Simulation summary

According to PBEsol, a (110)-oriented Ti₅WMn₄ surface in P4/mmm (6.3 Å film) has a net magnetic moment μ of 0.43 Bohr magnetons per atom.
According to r2SCAN, AgCoF₄ in Cmmm (remark: not the ground state) has a net magnetic moment μ of 0.67 Bohr magnetons per atom.